Simulation summary

formula; space group; case; functional; longest distance from Ir to its first shell of neighbours [Å]; strain normal to the (001) plane [%]
Ru3Ir5; Amm2; +2.4% biaxial strain in the (001) plane; r²SCAN; 2.803; -1.587